DFT results

Q: What does r2SCAN give for Al8CoMg2 in P4/mmm?
A: The current spin polarisation (positive for majority spin) is 0.00 %, the smallest principal value of the plasma frequency tensor is 4.89 eV, the ωp (maximum over directions) is 6.29 eV, the ρλ figure of merit is 12.7 10⁻¹⁶ Ω m², the ρλ figure of merit along the optimum axis is 11.1 10⁻¹⁶ Ω m² and the (ρλ)_max (worst axis) is 17.9 10⁻¹⁶ Ω m².

Task: estimate the r2SCAN+rVV10 result for ordered RhIn0.75Ga0.25 in P4/mmm.
Answer: current spin polarisation (positive for majority spin) 0.00 %, rms electron velocity at the Fermi level 7.20 10⁵ m/s, smallest principal value of the plasma frequency tensor 4.80 eV, ρλ figure of merit 16.3 10⁻¹⁶ Ω m², ρλ figure of merit along the optimum axis 12.7 10⁻¹⁶ Ω m² and (ρλ)_max (worst axis) 18.9 10⁻¹⁶ Ω m²

Q: What does r2SCAN give for CoGe2 in Cmce?
A: The current spin polarisation (positive for majority spin) is 0.00 %, the smallest principal value of the plasma frequency tensor is 1.67 eV, the ωp (maximum over directions) is 4.33 eV, the ρλ figure of merit is 18.8 10⁻¹⁶ Ω m², the ρλ figure of merit along the optimum axis is 13.6 10⁻¹⁶ Ω m² and the (ρλ)_max (worst axis) is 63.6 10⁻¹⁶ Ω m².

Task: estimate the r2SCAN result for InIr2Y2 in P4/mbm.
Answer: current spin polarisation (positive for majority spin) 0.00 %, smallest principal value of the plasma frequency tensor 3.05 eV, ωp (maximum over directions) 4.39 eV, ρλ figure of merit 18.9 10⁻¹⁶ Ω m², ρλ figure of merit along the optimum axis 12.8 10⁻¹⁶ Ω m² and (ρλ)_max (worst axis) 24.8 10⁻¹⁶ Ω m²

Task: estimate the r2SCAN result for Y4GeTe3 in Cmmm.
Answer: current spin polarisation (positive for majority spin) 0.00 %, smallest principal value of the plasma frequency tensor 3.29 eV, ωp (maximum over directions) 3.49 eV, ρλ figure of merit 25.8 10⁻¹⁶ Ω m², ρλ figure of merit along the optimum axis 24.7 10⁻¹⁶ Ω m² and (ρλ)_max (worst axis) 26.4 10⁻¹⁶ Ω m²

Task: estimate the r2SCAN result for Sn3Ti2 in Cmce.
Answer: current spin polarisation (positive for majority spin) 0.00 %, smallest principal value of the plasma frequency tensor 1.70 eV, ωp (maximum over directions) 2.67 eV, ρλ figure of merit 35.4 10⁻¹⁶ Ω m², ρλ figure of merit along the optimum axis 25.8 10⁻¹⁶ Ω m² and (ρλ)_max (worst axis) 58.2 10⁻¹⁶ Ω m²

Task: estimate the r2SCAN result for CoMgY4 in F-43m.
Answer: current spin polarisation (positive for majority spin) 0.00 %, smallest principal value of the plasma frequency tensor 0.84 eV, ωp (maximum over directions) 0.84 eV, ρλ figure of merit 70.9 10⁻¹⁶ Ω m², ρλ figure of merit along the optimum axis 70.9 10⁻¹⁶ Ω m² and (ρλ)_max (worst axis) 70.9 10⁻¹⁶ Ω m²

Task: estimate the r2SCAN result for Y5Ge2Sb2 in Cmce.
Answer: current spin polarisation (positive for majority spin) 0.00 %, smallest principal value of the plasma frequency tensor 1.48 eV, ωp (maximum over directions) 1.95 eV, ρλ figure of merit 34.1 10⁻¹⁶ Ω m², ρλ figure of merit along the optimum axis 29.8 10⁻¹⁶ Ω m² and (ρλ)_max (worst axis) 44.7 10⁻¹⁶ Ω m²

Q: What does r2SCAN give for Ga6Co5 in Immm?
A: The current spin polarisation (positive for majority spin) is 0.00 %, the smallest principal value of the plasma frequency tensor is 2.82 eV, the ωp (maximum over directions) is 3.00 eV, the ρλ figure of merit is 20.9 10⁻¹⁶ Ω m², the ρλ figure of merit along the optimum axis is 19.7 10⁻¹⁶ Ω m² and the (ρλ)_max (worst axis) is 21.5 10⁻¹⁶ Ω m².

Q: What does r2SCAN give for Ru3Ni in P63/mmc?
A: The current spin polarisation (positive for majority spin) is 0.00 %, the smallest principal value of the plasma frequency tensor is 5.22 eV, the ωp (maximum over directions) is 5.39 eV, the ρλ figure of merit is 7.0 10⁻¹⁶ Ω m², the ρλ figure of merit along the optimum axis is 6.9 10⁻¹⁶ Ω m² and the (ρλ)_max (worst axis) is 7.0 10⁻¹⁶ Ω m².

Task: estimate the r2SCAN+rVV10 result for Sr2GeN2 in Cmce.
Answer: current spin polarisation (positive for majority spin) 0.00 %, rms electron velocity at the Fermi level 3.03 10⁵ m/s, smallest principal value of the plasma frequency tensor 0.28 eV, ρλ figure of merit 304.8 10⁻¹⁶ Ω m², ρλ figure of merit along the optimum axis 154.7 10⁻¹⁶ Ω m² and plasma frequency along the a axis 1.06 eV

Q: What does r2SCAN+rVV10 give for Sr4GaSi3 in Pmm2?
A: The current spin polarisation (positive for majority spin) is 0.00 %, the rms electron velocity at the Fermi level is 4.64 10⁵ m/s, the smallest principal value of the plasma frequency tensor is 0.37 eV, the ρλ figure of merit is 49.9 10⁻¹⁶ Ω m², the ρλ figure of merit along the optimum axis is 30.2 10⁻¹⁶ Ω m² and the plasma frequency along the a axis is 2.58 eV.

Q: What does r2SCAN give for Ti3Re in Fm-3m?
A: The current spin polarisation (positive for majority spin) is 21 %, the smallest principal value of the plasma frequency tensor is 6.10 eV, the ωp (maximum over directions) is 6.10 eV, the ρλ figure of merit is 6.5 10⁻¹⁶ Ω m², the ρλ figure of merit along the optimum axis is 6.5 10⁻¹⁶ Ω m² and the (ρλ)_max (worst axis) is 6.5 10⁻¹⁶ Ω m².

Task: estimate the r2SCAN result for Pd4Cu5Sb in P-1.
Answer: current spin polarisation (positive for majority spin) 0.00 %, smallest principal value of the plasma frequency tensor 3.87 eV, ωp (maximum over directions) 5.99 eV, ρλ figure of merit 14.5 10⁻¹⁶ Ω m², ρλ figure of merit along the optimum axis 10.0 10⁻¹⁶ Ω m² and (ρλ)_max (worst axis) 20.6 10⁻¹⁶ Ω m²

Task: estimate the r2SCAN result for Nb2BS in P63/mmc.
Answer: current spin polarisation (positive for majority spin) 0.00 %, smallest principal value of the plasma frequency tensor 4.43 eV, ωp (maximum over directions) 5.27 eV, ρλ figure of merit 13.2 10⁻¹⁶ Ω m², ρλ figure of merit along the optimum axis 11.6 10⁻¹⁶ Ω m² and (ρλ)_max (worst axis) 17.9 10⁻¹⁶ Ω m²

Task: estimate the r2SCAN+rVV10 result for CrB-type YSi.
Answer: current spin polarisation (positive for majority spin) 0.00 %, rms electron velocity at the Fermi level 5.12 10⁵ m/s, smallest principal value of the plasma frequency tensor 2.10 eV, ρλ figure of merit 17.6 10⁻¹⁶ Ω m², ρλ figure of merit along the optimum axis 8.1 10⁻¹⁶ Ω m² and (ρλ)_max (worst axis) 57.1 10⁻¹⁶ Ω m²

Q: What does r2SCAN give for Al6RhLa in P4/mmm?
A: The current spin polarisation (positive for majority spin) is 0.00 %, the smallest principal value of the plasma frequency tensor is 3.85 eV, the ωp (maximum over directions) is 4.81 eV, the ρλ figure of merit is 18.4 10⁻¹⁶ Ω m², the ρλ figure of merit along the optimum axis is 16.1 10⁻¹⁶ Ω m² and the (ρλ)_max (worst axis) is 26.1 10⁻¹⁶ Ω m².

Task: estimate the r2SCAN result for MgNiCu in Cmcm.
Answer: current spin polarisation (positive for majority spin) 0.00 %, smallest principal value of the plasma frequency tensor 4.97 eV, ωp (maximum over directions) 5.98 eV, ρλ figure of merit 10.9 10⁻¹⁶ Ω m², ρλ figure of merit along the optimum axis 8.8 10⁻¹⁶ Ω m² and (ρλ)_max (worst axis) 14.5 10⁻¹⁶ Ω m²

Q: What does r2SCAN+rVV10 give for Bi2SbSe4 in C2/m?
A: The current spin polarisation (positive for majority spin) is 0.00 %, the rms electron velocity at the Fermi level is 5.47 10⁵ m/s, the smallest principal value of the plasma frequency tensor is 1.41 eV, the ρλ figure of merit is 39.5 10⁻¹⁶ Ω m², the ρλ figure of merit along the optimum axis is 28.2 10⁻¹⁶ Ω m² and the (ρλ)_max (worst axis) is 119.3 10⁻¹⁶ Ω m².

Q: What does r2SCAN+rVV10 give for Pt2DySi2 in I4/mmm?
A: The current spin polarisation (positive for majority spin) is 0.00 %, the rms electron velocity at the Fermi level is 5.88 10⁵ m/s, the smallest principal value of the plasma frequency tensor is 4.81 eV, the ρλ figure of merit is 11.1 10⁻¹⁶ Ω m², the ρλ figure of merit along the optimum axis is 9.0 10⁻¹⁶ Ω m² and the (ρλ)_max (worst axis) is 12.5 10⁻¹⁶ Ω m².

Task: estimate the r2SCAN result for InMo2N in P63/mmc.
Answer: current spin polarisation (positive for majority spin) 0.00 %, smallest principal value of the plasma frequency tensor 3.89 eV, ωp (maximum over directions) 4.17 eV, ρλ figure of merit 14.0 10⁻¹⁶ Ω m², ρλ figure of merit along the optimum axis 13.5 10⁻¹⁶ Ω m² and (ρλ)_max (worst axis) 14.2 10⁻¹⁶ Ω m²

Task: estimate the r2SCAN result for HfLiSe2 in P-3m1.
Answer: current spin polarisation (positive for majority spin) 0.00 %, smallest principal value of the plasma frequency tensor 1.76 eV, ωp (maximum over directions) 5.09 eV, ρλ figure of merit 17.6 10⁻¹⁶ Ω m², ρλ figure of merit along the optimum axis 12.4 10⁻¹⁶ Ω m² and (ρλ)_max (worst axis) 101.3 10⁻¹⁶ Ω m²

Q: What does r2SCAN give for PtTa in P4/mmm?
A: The current spin polarisation (positive for majority spin) is 0.00 %, the smallest principal value of the plasma frequency tensor is 6.23 eV, the ωp (maximum over directions) is 6.74 eV, the ρλ figure of merit is 8.8 10⁻¹⁶ Ω m², the ρλ figure of merit along the optimum axis is 8.4 10⁻¹⁶ Ω m² and the (ρλ)_max (worst axis) is 9.8 10⁻¹⁶ Ω m².

Task: estimate the r2SCAN result for WC-type HfS.
Answer: current spin polarisation (positive for majority spin) 0.00 %, smallest principal value of the plasma frequency tensor 0.93 eV, ωp (maximum over directions) 1.19 eV, ρλ figure of merit 202.2 10⁻¹⁶ Ω m², ρλ figure of merit along the optimum axis 180.0 10⁻¹⁶ Ω m² and (ρλ)_max (worst axis) 215.4 10⁻¹⁶ Ω m²